## Ti on Ga's site with added H near the interface of amorphous Al2O3 on β-Ga2O3(-201), 2.3 Å into the β-Ga2O3 from interface 1
HISS results
remark: one site in one model; one charge is only metastable; its depth differs with its charge; not checked against measurements
(+1/0) CTL referenced to the VBM of β-Ga2O3: 6.05 eV

## O vacancy with 2 N in place of 2 O beside it near the interface of amorphous SiO2 on β-Ga2O3(-201), depth 1.0 Å in β-Ga2O3 (from interface 1)
r2SCAN results
remark: one site in one model; one charge is only metastable; the defect moves or rebonds away from this site; includes a wider rearrangement of the stack; the same calculation in HSE06 missed its lab check
(0/-1) CTL referenced to the VBM of β-Ga2O3: 4.69 eV
(0/-2) CTL referenced to the VBM of β-Ga2O3: 3.94 eV